{"compound": "tetragonal AlZn2AgS4", "space_group": "I-42m", "system": "aluminum-site tin (Sn_Al), 1/4 substitution", "method": "HSE", "calculated max. energy gap near EF [eV]": 1.904, "calculated occupied-unoccupied gap [eV]": 0.000}
{"compound": "orthorhombic ordered Sr0.5Ca0.5Al2O4", "space_group": "Imm2", "system": "oxygen-site nitrogen (N_O) (site 1 of 3), 1/24 substitution", "method": "LDA", "net spin magnetisation per cell [μB]": 1, "maximum atom-resolved spin moment [μB]": 0.693}
{"compound": "tetragonal Ru5ZrSc4 (110) surface", "space_group": "P4/mmm", "system": "film 6.8 angstroms in thickness", "method": "LDA", "near-Fermi-level density of states (DOS, window half-width ≈ 0.2 eV) [states/eV per atom]": 1.208}
{"compound": "orthorhombic ordered Ba0.5Sr0.5TiO3", "space_group": "Imm2", "measured": "Ba0.5Sr0.5TiO3 (alloy, Pm-3m): refractive index = 2.37 (film, at 600 nm, 298 K)", "method": "HSE06+BSE", "electron–hole binding energy of the lowest direct excitonic state [eV]": 0.380, "real part of the complex refractive index at 589 nm with excitonic effects": 2.466}
{"compound": "MgSnN2", "space_group": "Pna21", "system": "Nb substituting for Sn, 1 in 8", "method": "HSE", "remark": "doubtful: it includes the strain energy of another functional's geometry", "energy of substitution [eV]": -1.77}
{"compound": "monoclinic ordered Al0.5Ga0.5Te0.25Se0.25S0.5", "space_group": "Cm", "method": "PET-OMAD-S+D3(BJ) (machine-learned potential)", "mean atomic volume [Å^3/atom]": 23.1}
{"compound": "monoclinic VTi2Hf2Se10", "space_group": "C2/m", "system": "2D sheet, 1 ML", "method": "rVV10", "cleavage energy Ecl [J/m^2]": 0.42}
{"compound": "monoclinic ordered Y3Sc0.5Al0.5N4", "space_group": "P2/m", "system": "neutral scandium antisite on the yttrium site (Sc_Y) (site 4 of 4), 32 atoms per supercell, pure elements as reference", "method": "LDA", "remark": "doubtful: it includes the strain energy of another functional's geometry", "ΔEf [eV]": 0.11}
{"compound": "cubic AgPdZrMg (110) surface", "space_group": "F-43m", "system": "film 18.6 angstroms in thickness", "method": "r²SCAN+SOC", "work function φ [eV]": 3.84}
{"compound": "monoclinic Ge2SbTe4 (110) surface", "space_group": "C2/m", "system": "film 7.8 angstroms in thickness", "method": "r²SCAN", "work function φ [eV]": 4.87}
{"compound": "InAlO3", "space_group": "Cmc21", "method": "DD-r²SCANH", "median of the optical transition energies [eV]": 13.23}
{"compound": "monoclinic Ga2InP3 (100) surface", "space_group": "C2/m", "system": "film 17.9 angstroms in thickness", "method": "r²SCAN", "ionization potential (IP) [eV]": 4.77}
{"compound": "Mo3Ni2N", "space_group": "P4132", "system": "C substituting for N, 1 in 4", "method": "r²SCAN", "energy of substitution [eV]": 1.13}
{"compound": "cubic InCuRhNb (110) surface", "space_group": "F-43m", "system": "film 4.4 angstroms in thickness", "method": "r²SCAN", "surface energy γ [J/m^2]": 1.64}
{"compound": "tetragonal Au2YSi2", "space_group": "I4/mmm", "system": "silicon-site germanium (Ge_Si), 1/10 substitution", "method": "TM", "near-Fermi-level density of states (DOS, window half-width ≈ 0.4 eV) [states/eV per atom]": 0.250}
{"compound": "Pt9Zn2Sn", "space_group": "P4/mmm", "system": "Al substituting for Pt (site 2 of 4), 1 in 18", "method": "r²SCAN", "unit-cell edge length a [angstrom]": 3.923, "lattice parameter c [angstrom]": 11.88, "average distance from the dopant site to its 12 nearest neighbors [angstrom]": 2.751, "relative variation of the volume per atom [%]": -0.349}
{"compound": "rhombohedral Ni5Pt3 (11-20) surface", "space_group": "R3m", "system": "film 6.6 angstroms in thickness", "method": "r²SCAN", "work function φ [eV]": 4.75}
{"compound": "hexagonal Al3PtY3Ge2", "space_group": "P-62m", "system": "neutral interstitial oxygen (O_i), 27-atom host supercell", "method": "GGA-PBEsol", "near-Fermi-level density of states (DOS, window half-width ≈ 0.4 eV) [states/eV per atom]": 0.382}
{"compound": "InGa2AlO6", "space_group": "C2/c", "system": "(110) surface, 13.0 Å film", "method": "r²SCAN+rVV10", "calculated VBM–CBM gap [eV]": 2.59}
{"compound": "hexagonal GaMnLa3Se7", "space_group": "P63", "system": "neutral gallium antisite on the lanthanum site (Ga_La), 24-atom host supercell", "method": "HSE03", "remark": "not the ground state; doubtful: the moment doesn't fit the electron count, so bands are partly filled on this k-mesh", "calculated max. energy gap near EF [eV]": 1.064, "calculated occupied-unoccupied gap [eV]": 0.000, "net spin magnetisation per cell [μB]": 8.75, "maximum atom-resolved spin moment [μB]": 4.252}
{"compound": "monoclinic GaRhLa2", "space_group": "P21/m", "method": "PET-OMAD-S (machine-learned potential)", "mean atomic volume [Å^3/atom]": 25.1}
{"compound": "tetragonal Sc2La2Sb2P", "space_group": "I4/mmm", "method": "GGA-PBEsol", "elastic constant C33 [GPa]": 158.8, "elastic constant C44 [GPa]": 19.14, "VRH Poisson's ratio": 0.269, "polycrystalline longitudinal sound velocity [km s⁻¹]": 4.564, "transverse wave speed cT in a polycrystalline solid [km s⁻¹]": 2.567, "elastic Debye temperature θD [K]": 283.9}
{"compound": "orthorhombic CuPd2V", "space_group": "Fmmm", "system": "vanadium-site niobium (Nb_V), 1/8 substitution", "method": "r²SCAN+rVV10", "near-Fermi-level density of states (DOS, window half-width ≈ 0.4 eV) [states/eV per atom]": 0.641, "spin polarisation near the Fermi level [%]": 9.53, "net spin magnetisation per cell [μB]": 1.121, "maximum atom-resolved spin moment [μB]": 1.956}
{"compound": "cubic Ca4LiB3N6", "space_group": "Im-3m", "system": "boron-site germanium (Ge_B), 1/6 substitution", "method": "B1WC", "calculated max. energy gap near EF [eV]": 1.425, "calculated occupied-unoccupied gap [eV]": 1.425, "net spin magnetisation per cell [μB]": 1, "maximum atom-resolved spin moment [μB]": 0.200}
{"compound": "FeCu2Al4", "space_group": "I4/mmm", "system": "Co substituting for Cu, 10% Co", "method": "HSE", "near-Fermi-level density of states (DOS, window half-width ≈ 0.4 eV) [states/eV per atom]": 0.348}
{"compound": "monoclinic SO3", "space_group": "P21/c", "system": "sulfur-site iron (Fe_S), 1/8 substitution", "method": "r²SCAN", "remark": "doubtful: it includes the strain energy of another functional's geometry", "energy of substitution [eV]": 1.75}
{"compound": "tetragonal Ni5Sc4Sr (110) surface", "space_group": "P4/mmm", "system": "film 4.5 angstroms in thickness", "method": "GGA-PBEsol", "calculated VBM–CBM gap [eV]": 0.00}
{"compound": "InGa5As3Sb3", "space_group": "Pmm2", "method": "r²SCAN", "calculated occupied-unoccupied gap [eV]": 0.177}
{"compound": "orthorhombic BiNiTe", "space_group": "Pmn21", "method": "HSEsol", "calculated VBM–CBM gap [eV]": 0.00}
{"compound": "trigonal ordered Mg2Sn0.5Si0.5O4", "space_group": "P3m1", "method": "HSE", "unit-cell edge length a [angstrom]": 6.036, "lattice parameter c [angstrom]": 5.010}
{"compound": "α-Ge3N4", "system": "germanium-site rhodium (Rh_Ge) (site 2 of 2), 1/12 substitution", "method": "DD-RSH-CAM", "calculated max. energy gap near EF [eV]": 2.852, "calculated occupied-unoccupied gap [eV]": 2.852, "net spin magnetisation per cell [μB]": 1, "maximum atom-resolved spin moment [μB]": 0.610}
{"compound": "triclinic InSb2Se (010) surface", "space_group": "P-1", "system": "film 20.9 angstroms in thickness", "method": "HSE", "calculated direct band gap [eV]": 1.243}